Simulation summary

Compound & Case & Functional & Remark & Result \\
\hline
Hf(NEtMe)4 adsorbed on GaN(0001), with OH on three in four of the top Ga atoms and H2O on the rest & 0.95 intact molecules per nm² & rev-vdW-DF2//r2SCAN+rVV10 & not checked against measurements; the slab has an unscreened polarization field; the surface is metastable, as it has a lower form & adsorbate binding energy E_b (more negative = stronger binding) -0.62 eV \\
AlH2(dmap) adsorbed on Al-terminated Ni2Al3(10-11) & dmap: 1-dimethylamino-2-propoxide & optB88-vdW//rev-vdW-DF2 & the same calculation in rev-vdW-DF2 missed its lab check & adsorption energy ΔE_ads (exothermic negative) -2.54 eV; formation energy referenced to solid Al and gas-phase CH4, H2O, NH3 and H2 0.91 eV \\
hexafluoroacetylacetone (enol) adsorbed on a free monolayer of WS2 & coverage 0.72 per nm², intact & HSE06-D3//r2SCAN+rVV10 & not checked against measurements & adsorbate binding energy E_b (more negative = stronger binding) -0.67 eV \\
RuCp2 adsorbed on bare Ge(111), with adatoms and rest atoms (2×2) & 0.60 intact molecules per nm² & RPBE-D3//r2SCAN+rVV10 & the same calculation in r2SCAN+rVV10 missed its lab check & adsorbate binding energy E_b (more negative = stronger binding) -0.52 eV \\
CH3OH adsorbed on the Hf/N-terminated HfN(100) surface & - & r2SCAN+rVV10//rev-vdW-DF2 & the same calculation in rev-vdW-DF2 missed its lab check & adsorption energy ΔE_ads (exothermic negative) -1.04 eV; formation energy (gas-phase references: CH4, H2O, H2) 0.24 eV \\
SiH2(NEt2)2 adsorbed on bare β-Si3N4(0001) & 0.67 intact molecules per nm² & ωB97M-V//r2SCAN+rVV10 & not checked against measurements; partly dissociated, with a bond stretched by over 18%; the surface is metastable, as it has a lower form; at best metastable, as a reacted form is lower in r2SCAN+rVV10 & adsorbate binding energy E_b (more negative = stronger binding) -4.95 eV \\
HBr adsorbed on Si(111), with one F on each top Si atom & coverage 0.87 per nm², intact & r2SCAN+rVV10 & not checked against measurements; an idealized termination & adsorbate binding energy E_b (more negative = stronger binding) -0.12 eV \\
Pt(MeCp)Me3 adsorbed on amorphous HfO2 with 6.7 F per nm² & 0.84 intact molecules per nm² & r2SCAN+rVV10 & not checked against measurements; one small patch, and a learned potential made the glass; the surface is metastable, as it has a lower form & adsorbate binding energy E_b (more negative = stronger binding) -1.18 eV \\
atomic I adsorbed on Ni-terminated δ-Ni2Si(100) (axes b < a < c) precovered with 15.3 Si per nm² & 1.05 nm² cell & r2SCAN+rVV10//rev-vdW-DF2 & the same calculation in rev-vdW-DF2 missed its lab check on clean surfaces & adsorption energy ΔE_ads (exothermic negative) -2.50 eV; weakening of adsorption relative to the clean surface (positive if weaker) 0.74 eV \\
N2O adsorbed on Si0.5Ge0.5(100)-(2×1), with one Cl on each dimer atom & coverage 0.82 per nm², intact & RPBE-D3//r2SCAN+rVV10 & not checked against measurements; one random arrangement of the alloy; at best metastable, as a reacted form is lower in r2SCAN+rVV10 & adsorbate binding energy E_b (more negative = stronger binding) -0.04 eV \\
SiH4 on the Si-terminated tetragonal MoSi2(112) surface at an initial F coverage of 16.9 atoms/nm² & supercell area of 1.24 nm² & rev-vdW-DF2 & this method missed its lab check on clean surfaces; the surface itself rearranges; the layer has a lower arrangement that the search missed; may include a further rebuilding of the surface & adsorption energy ΔE_ads (exothermic negative) -0.23 eV; weakening of adsorption relative to the clean surface (positive if weaker) -0.01 eV \\
CH3 adsorbed on Si-terminated CoSi2(111) precovered with 5.4 CH3 per nm² & 1.12 nm² cell & RPBE//rev-vdW-DF2 & the same calculation in rev-vdW-DF2 missed its lab check on clean surfaces; the surface itself rearranges; the layer rearranges into a lower form than its reference & adsorption energy ΔE_ads (exothermic negative) -2.12 eV; weakening of adsorption relative to the clean surface (positive if weaker) -0.22 eV \\